Relaxed structures from a DFT study of the ligand transfer F* + Ga(NMe2)3 → NMe2* + GaF(NMe2)2, which hands NMe2 to a top Hf atom (originally bonded to 5 F and 3 O) on fluorinated monoclinic HfO2(-111), with 18.3 F per nm²

They can include metastable forms and reference structures, such as a clean host or a free molecule. Learned potentials proposed many of the starting structures, and made any amorphous part.

A slab (C6F48GaH18Hf36N3O48), relaxed in r2SCAN+rVV10 with the first 48 atoms held:
160
Lattice="11.8704 0 0 -4.9449 11.0328 0 0 0 27.5" pbc="T T F"
F 9.338 1.95 6.002
F 3.736 5.632 6
F -1.868 9.308 6
F 6.496 1.331 6.55
F 0.893 5.012 6.549
F 7.156 8.689 6.55
F 2.478 2.904 6.79
F 8.741 6.584 6.793
F 3.136 10.257 6.793
F -0.059 2.375 6.91
F 6.208 6.051 6.912
F 0.603 9.726 6.913
F 7.902 3.656 7.112
F 2.297 7.333 7.113
F -3.308 11.009 7.113
F 10.588 0.273 7.436
F 4.982 3.952 7.436
F -0.624 7.63 7.437
O 4.238 0.622 7.831
Hf 9.644 2.478 7.787
O -1.368 4.301 7.831
Hf 4.039 6.155 7.787
O 4.898 7.978 7.832
Hf -1.566 9.832 7.786
Hf 6.326 0.195 8.047
Hf 0.721 3.875 8.045
Hf 6.986 7.552 8.046
Hf 3.796 2.488 8.232
Hf -1.809 6.166 8.234
Hf 4.457 9.844 8.233
F 8.348 0.873 8.5
F 2.743 4.551 8.499
F -2.862 8.229 8.502
Hf 0.484 0.349 8.714
Hf 6.749 4.027 8.713
Hf 1.143 7.705 8.713
F 1.806 2.053 8.871
O 5.873 2.157 8.941
F 8.072 5.729 8.873
O 0.267 5.835 8.941
F 2.467 9.407 8.875
O 6.533 9.512 8.942
O -0.677 2.062 9.205
O 5.588 5.74 9.205
O -0.017 9.419 9.206
O 8.494 3.226 9.455
O 2.889 6.904 9.455
O -2.716 10.583 9.456
O 3.811 2.91 10.171
O -1.794 6.592 10.172
O 4.472 10.269 10.173
O 6.603 0.202 10.482
O 0.996 3.88 10.48
O 7.26 7.558 10.478
O 0.21 0.252 10.815
O 6.477 3.927 10.816
O 0.871 7.606 10.816
Hf 5.505 1.971 11.089
Hf -0.104 5.651 11.091
Hf 6.164 9.327 11.089
O 4.212 0.419 11.27
Hf -0.292 2.311 11.296
O -1.395 4.097 11.267
Hf 5.971 5.989 11.295
O 4.87 7.774 11.269
Hf 0.368 9.666 11.299
O 9.633 1.683 11.537
Hf 8.53 3.469 11.512
O 4.024 5.36 11.533
Hf 2.924 7.147 11.513
O -1.579 9.041 11.535
Hf -2.681 10.827 11.514
Hf 8.343 0.129 11.719
Hf 2.738 3.807 11.716
Hf -2.867 7.49 11.716
O 1.759 1.85 11.99
O 8.025 5.531 11.983
O 2.42 9.204 11.989
O 7.247 1.901 12.335
O 1.638 5.58 12.335
O -3.966 9.261 12.33
O 4.438 2.864 12.639
O -1.177 6.544 12.64
O 5.089 10.212 12.642
O 5.996 6.225 13.348
O -0.256 2.567 13.352
O 0.394 9.902 13.355
O 2.655 0.053 13.607
O 8.919 3.736 13.605
O 3.306 7.397 13.608
F 0.169 0.056 13.933
O 2.372 3.617 13.85
F 6.446 3.724 13.944
O -3.242 7.303 13.856
F 0.827 7.403 13.944
O 3.02 10.965 13.859
Hf 1.494 1.758 14.091
Hf 7.755 5.443 14.077
Hf 2.147 9.107 14.089
F 5.499 1.212 14.317
F -0.113 4.9 14.305
F 6.156 8.559 14.308
Hf 4.452 3.281 14.576
Hf -1.164 6.96 14.582
Hf 5.106 10.631 14.575
Hf 7.527 1.892 14.762
Hf 1.915 5.574 14.753
Hf -3.695 9.254 14.772
O 9.613 1.474 14.903
Hf -1.408 3.298 15.018
O 4.004 5.147 14.968
Hf 4.851 6.974 15.038
O -1.603 8.829 14.976
Hf -0.75 10.652 15.038
F 3.252 1.833 15.382
F -2.363 5.502 15.37
F 3.912 9.173 15.38
F 0.325 2.108 15.693
F 6.594 5.791 15.683
F 0.997 9.476 15.695
F 8.361 3.351 15.925
F 2.71 7.053 15.911
F -2.891 10.747 15.908
F 5.791 2.859 16.013
F 0.166 6.537 16.018
F 6.462 10.194 15.997
F 1.744 4.408 16.229
F 7.38 0.742 16.254
F 8.022 8.1 16.258
F 4.518 0.158 16.817
F -1.024 3.9 16.784
F 5.176 7.503 16.819
H 10.367 1.021 17.475
H 8.068 5.847 17.675
H 8.945 1.857 18.148
H -2.252 6.414 18.329
C 9.848 1.305 18.416
H 7.108 3.71 18.553
C 8.672 5.932 18.591
H 1.91 5.436 18.7
H 0.657 1.112 18.796
H 9.537 0.362 18.888
H 1.559 3.714 18.883
N 8.902 4.646 19.199
N 10.694 2.079 19.281
Ga -1.308 3.903 19.287
H 8.125 6.616 19.258
C 1.471 4.684 19.375
C 7.682 3.927 19.471
H 0.226 7.099 19.55
C 0.027 1.377 19.663
N 0.094 4.988 19.676
H 7.895 2.978 19.968
H 7.021 4.505 20.133
H 11.653 0.438 20.179
C -0.08 6.302 20.248
H 0.626 1.983 20.343
H 2.092 4.665 20.284
H -1.123 6.471 20.517
H 0.524 6.424 21.159

A slab (C6F48GaH18Hf36N3O48), relaxed in r2SCAN+rVV10 with the first 48 atoms held:
160
Lattice="11.8704 0 0 -4.9449 11.0328 0 0 0 27.5" pbc="T T F"
F 9.338 1.95 6.002
F 3.736 5.632 6
F -1.868 9.308 6
F 6.496 1.331 6.55
F 0.893 5.012 6.549
F 7.156 8.689 6.55
F 2.478 2.904 6.79
F 8.741 6.584 6.793
F 3.136 10.257 6.793
F -0.059 2.375 6.91
F 6.208 6.051 6.912
F 0.603 9.726 6.913
F 7.902 3.656 7.112
F 2.297 7.333 7.113
F -3.308 11.009 7.113
F 10.588 0.273 7.436
F 4.982 3.952 7.436
F -0.624 7.63 7.437
O 4.238 0.622 7.831
Hf 9.644 2.478 7.787
O -1.368 4.301 7.831
Hf 4.039 6.155 7.787
O 4.898 7.978 7.832
Hf -1.566 9.832 7.786
Hf 6.326 0.195 8.047
Hf 0.721 3.875 8.045
Hf 6.986 7.552 8.046
Hf 3.796 2.488 8.232
Hf -1.809 6.166 8.234
Hf 4.457 9.844 8.233
F 8.348 0.873 8.5
F 2.743 4.551 8.499
F -2.862 8.229 8.502
Hf 0.484 0.349 8.714
Hf 6.749 4.027 8.713
Hf 1.143 7.705 8.713
F 1.806 2.053 8.871
O 5.873 2.157 8.941
F 8.072 5.729 8.873
O 0.267 5.835 8.941
F 2.467 9.407 8.875
O 6.533 9.512 8.942
O -0.677 2.062 9.205
O 5.588 5.74 9.205
O -0.017 9.419 9.206
O 8.494 3.226 9.455
O 2.889 6.904 9.455
O -2.716 10.583 9.456
O 3.807 2.918 10.174
O -1.79 6.584 10.173
O 4.473 10.262 10.165
O 6.597 0.214 10.48
O 0.997 3.885 10.504
O 7.27 7.545 10.479
O 0.211 0.249 10.821
O 6.483 3.929 10.819
O 0.869 7.603 10.817
Hf 5.475 1.99 11.109
Hf -0.09 5.646 11.092
Hf 6.177 9.319 11.081
O 4.2 0.422 11.265
Hf -0.303 2.315 11.326
O -1.4 4.097 11.282
Hf 5.971 5.984 11.291
O 4.877 7.774 11.254
Hf 0.368 9.676 11.302
O 9.611 1.678 11.529
Hf 8.54 3.473 11.513
O 4.019 5.376 11.512
Hf 2.926 7.16 11.511
O -1.571 9.032 11.549
Hf -2.68 10.816 11.512
Hf 8.344 0.108 11.683
Hf 2.762 3.816 11.739
Hf -2.86 7.474 11.715
O 1.769 1.849 11.973
O 8.039 5.515 11.998
O 2.407 9.216 11.975
O -3.964 9.244 12.328
O 7.224 1.906 12.354
O 1.646 5.59 12.362
O -1.176 6.515 12.639
O 5.104 10.204 12.616
O 4.452 2.898 12.66
O 5.99 6.184 13.342
O -0.304 2.514 13.369
O 0.428 10.005 13.355
O 2.617 0.017 13.608
O 3.334 7.466 13.576
O 8.824 3.643 13.663
O -3.24 7.282 13.849
O 3.058 10.968 13.831
O 2.33 3.617 13.866
F 0.808 7.455 13.87
F 0.179 0.024 13.973
Hf 1.449 1.764 14.027
Hf 7.734 5.417 14.083
Hf 2.139 9.123 14.096
F 6.4 3.682 14.272
F 6.168 8.555 14.316
F 5.451 1.344 14.437
F -0.138 4.867 14.389
Hf 7.662 1.914 14.54
Hf -1.174 6.931 14.568
Hf 5.124 10.604 14.557
Hf 4.341 3.294 14.688
Hf 1.882 5.609 14.73
Hf -3.645 9.243 14.727
O 3.95 5.221 14.87
O -1.56 8.828 14.902
O 9.662 1.433 14.952
Hf 4.84 6.995 15.029
Hf -0.75 10.692 15.048
F 3.144 1.763 15.371
Hf -1.404 3.254 15.44
F -2.413 5.496 15.374
F 3.902 9.207 15.401
F 0.418 2.273 15.718
F 6.613 5.891 15.691
F 1.007 9.523 15.701
F 2.672 7.14 15.844
F -2.884 10.672 15.942
F 8.407 3.309 16.001
F 0.231 6.651 15.97
F 6.415 10.202 16.035
F 7.176 0.983 16.134
F 8.064 8.115 16.243
F 1.846 4.485 16.265
F 5.144 3.154 16.414
F -0.773 4.526 16.844
F 5.085 7.461 16.848
F 4.456 0.102 16.864
H 9.603 0.352 17.527
H 0.066 0.89 17.723
H 8.373 1.609 17.748
N 10.368 2.333 17.654
C 9.376 1.307 18.016
H 0.596 2.561 17.998
H 6.428 4.808 18.058
C -0.198 1.844 18.183
H 7.18 3.225 18.177
H 7.703 6.813 18.48
Ga -1.786 4.048 18.611
C 7.154 4.215 18.625
H 1.153 4.586 18.569
N 8.453 4.857 18.6
H 9.409 1.115 19.094
C 8.379 6.218 19.106
H -2.508 6.692 19.091
H -0.275 1.696 19.264
H 6.762 4.114 19.65
C 0.88 4.721 19.614
N -0.552 4.671 19.792
H 1.267 5.702 19.924
H 7.998 6.264 20.139
H 1.407 3.962 20.213
C -0.967 5.013 21.134
H -2.053 4.958 21.231
H -0.659 6.035 21.396
H -0.53 4.339 21.887
